Calculated properties

According to one-shot HSE06 on r²SCAN+rVV10 orbitals and geometries, an isolated HfO<sub>2</sub>(011) slab of 8 cation layers cleaved from the bulk polar orthorhombic Pmn21 phase (surfaces labeled by the direction of P in the as-cut film, nothing adsorbed, axes of the 3.4 × 5.1 × 3.8 Å cell) (remark: not checked against measurements; the film left that phase as it relaxed, and what it became depends on the search; the phase may yet survive in DFT; a lower form may have been missed) has an excess energy per surface area (mean of both faces, relative to the crystal) of 0.486 J/m² and an energy relative to the bulk monoclinic (P21/c) phase of 218.6 meV per cation.

According to r²SCAN with semicore states, a Ga atom (bonded to 5 O at 1.88 to 2.03 Å) in a-InGaO (In:Ga = 1:1) (undefected host, quenched structure no. 1) (remark: such values missed their lab check; a learned potential made the glass) has a quadrupole coupling C_Q of ⁷¹Ga of -10.2 MHz.

According to DD-r²SCAN, an indium–boron defect pair (In<sub>Si</sub>–B<sub>Si</sub>) in Si (silicon) (most stable geometry for each charge state) has a lowest principal value of the elastic dipole (positive if it expands the crystal) (charge -1, Fermi level at the valence band top) of -5.9 eV, a middle principal value of the elastic dipole (positive if it expands the crystal) (charge -1, Fermi level at the valence band top) of -1.4 eV and a highest principal value of the elastic dipole (positive if it expands the crystal) (charge -1, Fermi level at the valence band top) of -1.4 eV.

According to scalar-relativistic ωB97M-V, the isolated neutral Bi–Bi diatomic system (head-on impact, CM-frame energies, lowest electronic state obtained) (remark: not checked against measurements; lacks spin-orbit coupling, which matters here) has a distance of closest approach (at 1 eV) of 2.145 Å, a distance of closest approach (at 3 eV) of 2.057 Å, a distance of closest approach (at 10 eV) of 1.876 Å, a distance of closest approach (at 30 eV) of 1.644 Å and a distance of closest approach (at 100 eV) of 1.357 Å.

According to r²SCAN+rVV10//rev-vdW-DF2, HF adsorbed on Al-terminated γ-TiAl(110) (remark: the same calculation in rev-vdW-DF2 missed its lab check on binding energies; some starts fell apart, so it may be short-lived; the slab's lower magnetic state isn't used) has a harmonic free energy of adsorption at 10 Pa (200 °C) of 0.63 eV, a harmonic free energy of adsorption at 10 Pa (300 °C) of 0.81 eV and a harmonic free energy of adsorption at 10 Pa (400 °C) of 0.99 eV.

At the DFT-r2SCAN level, Al<sub>0.75</sub>Sc<sub>0.25</sub>N (wurtzite), Zn content 8.33% and Ti content 8.33% of cation sites (cell and ions relaxed to zero stress, one Al<sub>28</sub>Sc<sub>12</sub>Ti<sub>4</sub>Zn<sub>4</sub>N<sub>48</sub> SQS cell, single ferroelectric domain) (remark: the same calculation in r2SCAN+rVV10 missed its lab check) shows a piezoelectric constant d33 of 18.1 pm/V, a piezoelectric constant d31 of -6.6 pm/V, a piezoelectric constant d15 of -2.3 pm/V and a piezoelectric constant d33,f of a clamped film (along c) of 10.39 pm/V.

At the DFT-HSE06 level, Hf interstitial within a freestanding 1T-HfS<sub>2</sub> monolayer (remark: such values missed their lab check) shows a transition level above valence band (+2/+1) of 1.38 eV, a transition level below conduction band (+2/+1) of 0.81 eV and a transition level relative to the vacuum level (+2/+1) of -5.68 eV.

At the DFT-PBEsol level, Fe-substituted polar orthorhombic Hf<sub>0.5</sub>Zr<sub>0.5</sub>O<sub>2</sub> with Fe on 12.5% of cation sites and 3.12% of the O sites vacant to compensate it (all stresses relaxed to zero, one SQS model Hf<sub>14</sub>Zr<sub>14</sub>Fe<sub>4</sub>O<sub>62</sub>, homogeneous (not domain-wall) switching with polar and spacer layers swapped) (remark: not checked against measurements; an electronic state is unsure) shows a switching barrier of 67.6 meV per formula unit, an energy of the reversed state relative to the start, with the dopants left in place of 42.8 meV per formula unit and a spontaneous polarization (half the charge switched along c) of 45.3 μC/cm².

At the LAK on r²SCAN geometries level, an O atom (bonded to 1 In, 2 Ga and 1 Zn; 2.90 Å from the defect) at an O vacancy (charge +2; the missing O was bonded to 2 In and 1 Ga; nearest metals Ga at 2.1 Å, In at 2.5 Å, In at 2.5 Å, Ga at 2.6 Å and Ga at 3.3 Å) in glassy InGaZnO<sub>4</sub> (remark: such values missed their lab check; a learned potential made the glass) shows a quadrupole coupling C_Q of ¹⁷O of 2.11 MHz.

At the rev-vdW-DF2 level, cyclo[CH2CH2CH2CH2CH] adsorbed on Al/Ir-terminated IrAl(110) shows a shortest bond from adsorbate C to surface Ir of 2.17 Å and a longest C-C bond length within the adsorbate of 1.56 Å.

According to r²SCAN+rVV10 + harmonic transition-state theory on rescaled rev-vdW-DF2 geometries and vibrations, inward diffusion of O at the Rh(110) surface (1.6 O atoms/nm², from its most stable site up to 2.15 Å deep to that 2.15 to 4.3 Å deep) has a log10 of the rate constant in s⁻¹ (200 °C) of -1.1, a log10 of the rate constant in s⁻¹ (300 °C) of 1.4 and a log10 of the rate constant in s⁻¹ (400 °C) of 3.1.

At the r²SCAN+rVV10 level, an unsupported (011) nanosheet comprising 8 cationic layers of orthorhombic Pca21-ZrO<sub>2</sub> (polar axis along c, under -3% biaxial strain, clean surfaces labeled by the as-cut polarization) (remark: not checked against measurements; the film left that phase as it relaxed, and what it became depends on the search) shows a mean cation Bader charge in cation layer 7 (counted from the polarization's positive face) of 2.65 e and a mean cation Bader charge in cation layer 8 (counted from the polarization's positive face) of 2.62 e.